Compound, Symmetry, Case, Method, Remark, Result
GaN, -, "fluorine interstitial, charge -1, C3v symmetry, local vibrational mode: the highest of 4 found about its light atoms, mostly of atoms other than the defect's F", RPBE at r²SCAN's lattice, further local modes may be missing, harmonic wavenumber 802 cm-1
"β-Si₃N₄(0001) (NH₂: 6.0 nm⁻², NH: 6.0 nm⁻²)", -, "band of the antisymmetric N-H stretch of weakly hydrogen-bonded NH2 bonded to Si (2 modes per cell) at the reacting site before the step N-H* + SiMe2(NMe2)2 → N-SiMe2(NMe2)* + HNMe2, 1.5 nm² surface cell", rev-vdW-DF2, such values missed their lab check in r2SCAN+rVV10, harmonic wavenumber (intensity-weighted mean) 3491 cm-1
gaseous GaH2Br⁺, -, "doublet, cation of: bromodihydridogallium", ωB97X-D3(BJ), -, harmonic wavenumber (mode 1 of 6 in ascending order) 166 cm-1; harmonic wavenumber (mode 2 of 6 in ascending order) 308 cm-1; harmonic wavenumber (mode 3 of 6 in ascending order) 631 cm-1; harmonic wavenumber (mode 4 of 6 in ascending order) 674 cm-1; harmonic wavenumber (mode 5 of 6 in ascending order) 2123 cm-1; harmonic wavenumber (mode 6 of 6 in ascending order) 2172 cm-1
ordered Hf₀.₅Zr₀.₅O₂, No. 7, "hydrogen interstitial complexed with an yttrium-on-zirconium substitution, polar orthorhombic phase, Hf and Zr in alternate (001) planes, charge 0, C1 symmetry, local vibrational mode: the highest of 3, mainly a stretch of O-H", PBEsol at r²SCAN's lattice, -, harmonic wavenumber 3372 cm-1
bare monoclinic HfO2(-111), -, "band of the skeletal bend at Hf bonded to three Cl and two O (mixed with the antisymmetric Hf-O stretch of O bonded to three Hf; skeletal bend at Hf bonded to Cl and six O; the higher in wavenumber of 2 such; one mode per cell) at the reacting site after the step HfCl4 → HfCl3* + Cl*, 1.3 nm² cell", GGA-PBEsol, "such values missed their lab check in r2SCAN+rVV10; the product may have lower forms; less sure, as it couples to atoms that were held", harmonic wavenumber 528 cm-1
Q³ α-cristobalite SiO₂(101) surface (4.9 SiOH nm⁻²), -, "band of the antisymmetric N-C stretch of CH3 bonded to N (mixed with the rock of CH3 bonded to N; the higher in wavenumber of 2 such; one mode per cell) at the reacting site before the step O-Hf(C5H5)(NMe2)2* → O-HfH(C5H5)(NMe2)* + MeN=CH2 (earlier: HfCp(NMe2)3 binds at O-H and loses NMe2 as HNMe2), 1.6 nm² surface cell", GGA-PBEsol, such values missed their lab check in r2SCAN+rVV10, harmonic wavenumber 1171 cm-1
4H-CSi, No. 186, "oxygen interstitial complexed with a nitrogen-on-carbon substitution, 4H polytype, charge +1, Cs symmetry, local vibrational mode: the highest of 2, an asymmetric C-O-Si stretch", r²SCAN, -, harmonic wavenumber 1258 cm-1; harmonic wavenumber (¹⁸O in place of ¹⁶O at the defect's O) 1210 cm-1; harmonic wavenumber (¹³C in place of ¹²C at a C 1.42 Å from the defect's O) 1247 cm-1
H-terminated Si(100)-(2×1) (one H per dimer atom), -, "band of the bend of SiH bonded to three Si (6 modes per cell) at the reacting site before the step Si-H* + Si(nPr)Cl3 → Si-Si(nPr)Cl2* + HCl, 1.2 nm² surface cell", rev-vdW-DF2, -, harmonic wavenumber (intensity-weighted mean) 590 cm-1
sapphire (Al₂O₃), -, "oxygen interstitial complexed with a carbon-on-aluminum substitution, charge +1, C1 symmetry, local vibrational mode: the 3rd highest of 4", r²SCAN, "its lab check passed, but had no case like this", harmonic wavenumber 1058 cm-1; harmonic wavenumber (¹³C in place of ¹²C at the defect's C) 1030 cm-1; harmonic wavenumber (¹⁸O in place of ¹⁶O at the defect's O) 1056 cm-1; harmonic wavenumber (¹⁸O in place of ¹⁶O at an O 1.38 Å from the defect's C) 1052 cm-1
H-terminated Ge(100)-(2×1) (one H per dimer atom), -, "band of the rock of CH3 bonded to N (mixed with the antisymmetric deformation of CH3 bonded to N; the highest in wavenumber of 3 such; 3 modes per cell) at the reacting site after the step Ge-H* + Hf(NMe2)4 → Ge-Hf(NMe2)3* + HNMe2, 1.3 nm² surface cell", GGA-PBEsol, the product may have lower forms, harmonic wavenumber (intensity-weighted mean) 1244 cm-1
A-type La₂O₃, -, "hydrogen interstitial complexed with a nitrogen-on-oxygen substitution, charge 0, at a 6-fold site of O, C3v symmetry, local vibrational mode: the 2nd highest of 2, a bend or wag of H across its bond to N, 2-fold degenerate", RPBE at r²SCAN's lattice, -, harmonic wavenumber 776 cm-1
clean AlN(10-10), -, "band of the scissor of NH2 bonded to Al and N (one mode per cell) at the reacting site after the step N2H4(g) → N2H3* + H* (at two bonded surface atoms (bare Al and bare N)), 1.2 nm² cell", GGA-PBEsol, the product may have lower forms, harmonic wavenumber 1572 cm-1